Simulation summary

We ran r²SCAN+rVV10 on a (121)-oriented surface of AgCuIn2Sn2S8 (Imm2) and found that its surface energy γ is 0.60 J/m^2.
When the (10-11) surface of Mg2PtGe (P63/mmc) is calculated with r²SCAN, the surface energy γ is 1.00 J/m^2.
We ran r²SCAN on a (110)-oriented surface of Cu2InBS4 (I-4) and found that its surface energy γ is 0.86 J/m^2.
When the (001) surface of Co5Al6 (Immm) (no spin) is calculated with GGA-PBEsol, the surface energy γ is 2.27 J/m^2.
When a (001)-oriented surface of Ta4Mo3Ir (Pmmm) is calculated with r²SCAN, the surface energy γ is 2.75 J/m^2.
We ran r²SCAN on the (321) surface of Sr3Au4Al4 (I-43m) and found that its surface energy γ is 0.87 J/m^2.
When a (0001)-oriented surface of Pd3Se4 (R-3m) is calculated with r²SCAN+rVV10, the surface energy γ is 0.34 J/m^2.
When a (10-10)-oriented surface of Ta2Nb (P-3m1) is calculated with r²SCAN, the surface energy γ is 2.76 J/m^2.
When a (100)-oriented surface of Ca2TaMoO6 (P2_1/c) is calculated with r²SCAN+U, the surface energy γ is 1.56 J/m^2.
We ran r²SCAN on the (102) surface of chalcopyrite ZnGeP2 (I-42d) and found that its surface energy γ is 0.93 J/m^2.
We ran r²SCAN on a (110)-oriented surface of Tl2CdGeTe4 (I-42m) (remark: may be polar) and found that its surface energy γ is 0.40 J/m^2.
We ran GGA-PBEsol on a (101)-oriented surface of C54-TiSi2 and found that its surface energy γ is 2.21 J/m^2.
We ran r²SCAN on a (20-23)-oriented surface of Mg2Co3Si (P6_3/mmc) and found that its surface energy γ is 1.86 J/m^2.
We ran r²SCAN on a (10-12)-oriented surface of Nb2GeC MAX phase and found that its surface energy γ is 2.21 J/m^2.
We ran r²SCAN on a (210)-oriented surface of Ta4NiAl (P4/mcc) (no spin) and found that its surface energy γ is 2.94 J/m^2.
When a (311)-oriented surface of eta-carbide-type Ti3Zn3O is calculated with r²SCAN+rVV10, the surface energy γ is 2.19 J/m^2.
When the (021) surface of P4O6 (P21/m) is calculated with r²SCAN+rVV10, the surface energy γ is 0.15 J/m^2.
We ran r²SCAN+rVV10 on the (210) surface of BaCaSb3 (Pnna) (remark: perhaps lowered by a distortion) and found that its surface energy γ is 0.49 J/m^2.
When a (21-31)-oriented surface of Er3CuAu2Al3 (P-62m) is calculated with r²SCAN, the surface energy γ is 1.45 J/m^2.
When a (100)-oriented surface of MgAl2GeN4 (Pmn2_1) is calculated with r²SCAN, the surface energy γ is 2.20 J/m^2.
When a (210)-oriented surface of ZrNbN (P4/nmm) is calculated with r²SCAN, the surface energy γ is 2.19 J/m^2.
We ran r²SCAN+rVV10 on a (001)-oriented surface of Cu2CrS4 (P-42m) (no spin) and found that its surface energy γ is 0.17 J/m^2.
When a (11-20)-oriented surface of Th3Pd4 (R-3) is calculated with r²SCAN+rVV10, the surface energy γ is 1.50 J/m^2.
When a (111)-oriented surface of AsTeSe4 (C2/m) is calculated with r²SCAN+D4, the surface energy γ is 0.23 J/m^2.